{"formula": "trigonal ordered Sr₀.₅Ca₀.₅Be₂N₂", "sg": "P-3m1", "xc": "r2SCAN meta-GGA", "ρ_calc [g/cm³]": 3.79, "formation energy with respect to competing phases [meV atom⁻¹]": 193, "cohesive energy [eV per atom]": 4.88}
{"formula": "rhombohedral BiLa₂Te", "sg": "R-3m", "xc": "r2SCAN meta-GGA", "mean atomic volume [A^3/atom]": 36}
{"formula": "Ba7Nb4MoO20", "sg": "P-3m1", "xc": "HSE06 hybrid DFT", "computed smallest direct band-gap energy Eg,dir [eV]": 3.58, "computed Eg (with SOC) [eV]": 3.56, "ρ_calc [g/cm³]": 5.89, "formation energy with respect to competing phases [meV atom⁻¹]": 43}
{"formula": "monoclinic V₈CuCa₇O₁₆", "sg": "C2/m", "xc": "r²SCAN+U", "ρ_calc [g/cm³]": 4.60, "formation energy with respect to competing phases [meV atom⁻¹]": 104, "density of states at the Fermi energy [per eV per atom]": 0.34}